Simulation summary

formula & symmetry & system & expt. & method & remark & surface energy σ [J/m²] \\
\hline
Mo$_3$CrN$_4$ & P$\bar{6}$m2, no. 187 & (11$\bar{2}$0) face, 4.2 Å slab & - & r²SCAN & doubtful & 2.49 \\
rock-salt ZrN & Fm-3m & (110) surface, 8.1 Å film & - & LDA & doubtful: it includes the strain energy of another functional's geometry & 3.25 \\
ordered Hf$_{0.5}$Zr$_{0.5}$ & R$\bar{3}$m, no. 166 & (10$\bar{1}$0) face, 4.6 Å slab & - & PET-MAD-S 1.6 (machine-learned potential) & - & 1.76 \\
ordered PbS$_{0.5}$Te$_{0.5}$ & R$\bar{3}$m, no. 166 & (11$\bar{2}$0) face, 8.7 Å slab & - & WC & doubtful: it includes the strain energy of another functional's geometry & 0.35 \\
Y$_2$TeO$_6$ & R$\bar{3}$, no. 148 & (10$\bar{1}$1) face, 4.9 Å slab & - & GGA-PBEsol & - & 0.76 \\
MgZnO2 & Pmc21 & (010) surface, 11.2 Å film & - & MACE-MPA-0 (machine-learned potential) & - & 1.22 \\
titanium dioxide (anatase) & - & (100) face, 5.7 Å slab & TiO2 (anatase, I41/amd): mean surface energy = 0.7 J/m² & GGA-PBEsol & doubtful: it includes the strain energy of another functional's geometry & 0.79 \\
alpha-quartz GeO2 & P3121 & (0001) surface, 13.3 Å film & - & PET-OMAD-S (machine-learned potential) & - & 0.65 \\
rocksalt zirconium carbide & - & (001) face, 9.3 Å slab & ZrC (Fm-3m): mean surface energy = 0.9 J/m² & PET-MAD-S 1.6 (machine-learned potential) & - & 1.82 \\
LaPt$_2$GeSi & Pmm2, no. 25 & (010) face, 6.5 Å slab & - & GGA-PBEsol & - & 1.31 \\
W2MoSi6 & C222 & (001) surface, 6.6 Å film & - & GGA-PBE & - & 2.06 \\
A-type Y2O3 & P-3m1 & (0001) surface, 5.8 Å film & Y2O3 (cubic, Ia-3): mean surface energy = 1.66 J/m² (surface enthalpy) & optB88-vdW & doubtful: it includes the strain energy of another functional's geometry & 1.02 \\
TiCoSi & Pnma, no. 62 & (001) face, 6.9 Å slab & - & GGA-PBE & - & 2.67 \\
Mn$_2$AuAl & Pmmm, no. 47 & (110) face, 6.7 Å slab & - & PET-OMat-S (machine-learned potential) & - & 1.23 \\
LaPd$_2$Ge$_2$ & I4/mmm, no. 139 & (100) face, 4.3 Å slab & - & PET-OMAD-S (machine-learned potential) & - & 1.10 \\
In$_2$AlP$_2$As & P3m1, no. 156 & (11$\bar{2}$0) face, 6.2 Å slab & - & GGA-PBE & - & 0.59 \\
Ge4Si3C & P3m1 & (11-20) surface, 3.8 Å film & - & PW91 & doubtful: it includes the strain energy of another functional's geometry & 0.67 \\
iron(II) sulfide & Pnma, no. 62 & (001) face, 8.4 Å slab & - & GGA-PBE & doubtful & 0.49 \\
HfTiN2 & Pmmn & (001) surface, 10.5 Å film & - & LDA & doubtful: it includes the strain energy of another functional's geometry & 3.05 \\
IrSn$_2$ & Fm$\bar{3}$m, no. 225 & (110) face, 9.0 Å slab & - & GGA-PBEsol & - & 1.09 \\
cubic gallium phosphide & - & (110) face, 5.8 Å slab & surface energy = 1.9 J/m² (zinc-blende, (110) face) & WC & doubtful: it includes the strain energy of another functional's geometry & 0.96 \\
AgBiPI & R3m, no. 160 & (11$\bar{2}$0) face, 6.1 Å slab & - & MACE-MPA-0 (machine-learned potential) & - & 0.07 \\
epsilon-dititanium nitride & P4$_2$/mnm, no. 136 & (001) face, 4.6 Å slab & - & PET-MAD-S 1.6 (machine-learned potential) & - & 3.00 \\
RuCuBC & Amm2 & (010) surface, 5.3 Å film & - & GGA-PBEsol & - & 2.01 \\
orthorhombic zinc silicon nitride & Pna2$_1$, no. 33 & (010) face, 9.5 Å slab & - & MACE-MPA-0+D3(BJ) (machine-learned potential) & - & 2.54 \\
zincblende gallium bismuthide & - & (110) face, 11.2 Å slab & - & GGA-PBEsol & - & 0.42 \\
GaAl2Sb3 & Imm2 & (010) surface, 13.0 Å film & - & r²SCAN & doubtful: it includes the strain energy of another functional's geometry & 0.68 \\
ordered AlP$_{0.5}$As$_{0.5}$ & Pmn2$_1$, no. 31 & (100) face, 7.9 Å slab & - & LDA & doubtful: it includes the strain energy of another functional's geometry & 0.97 \\
zincblende aluminum phosphide & F$\bar{4}$3m, no. 216 & (110) face, 5.8 Å slab & - & rSCAN & doubtful: it includes the strain energy of another functional's geometry & 1.10 \\
LuReNiAl & F-43m & (110) surface, 4.4 Å film & - & GGA-PBEsol & - & 1.28 \\
IrCoCdSi & P4mm, no. 99 & (110) face, 6.0 Å slab & - & LDA & doubtful & 2.23 \\
Li2ZnGe & F-43m & (110) surface, 8.6 Å film & - & GGA-PBEsol & - & 0.73 \\